| Formula | Symmetry | System | Method | Result |
|---|---|---|---|---|
| Mn2B | I4/mcm | S-for-B substitution (S_B), 1 out of 8 | PET-MAD-S 1.6 (machine-learned potential) | substitution energy E_sub 1.7 eV |
| Cu7Ni2 | P-31m | - | DFT-LDA | electronic density of states near the Fermi level (within about 0.2 eV) 0.520 states/eV per atom |